At the r2SCAN+rVV10 level, Ag₃VSe₄ (silver vanadium selenide) in Pmn2₁, orthorhombic shows a formation energy from the elements of -0.34 eV per atom.
At the DFT-r2SCAN level, BaBiO3 in R3 shows a formation energy from the elements of -1.90 eV per atom.
According to DFT-r2SCAN, barium tetraborate (BaB₄O₇) in Pnma, orthorhombic has a formation energy from the elements of -2.81 eV per atom.
At the DFT-r2SCAN level, Zn₂₄Se₆S₁₇ in Pm, monoclinic shows a formation energy from the elements of -0.89 eV per atom.